Simulation summary

Compound & Symmetry & Case & Method & Distance from Cr to its farthest first-shell neighbor [Å] & Relative change in the (001) interplanar spacing [%] \\
\hline
CrTiZrN3 & Imm2, #44 & (001) biaxial strain, ε = +2% & DFT (PBE) & 2.243 & -1.463 \\
NbCr2Si6 & C222, #21 & (001) biaxial strain, ε = +2% & DFT (PBE) & 2.734 & -0.905 \\